First-principles data

SG4 run on Sr4PdAu7Sn2Ge6 in I-42m (remark: doubtful: it includes the strain energy of another functional's geometry) finished: energy of mixing from Sr2Pd4SnGe3 and Sr2Au4SnGe3 in the P-4m2 structure = -0.591 meV/atom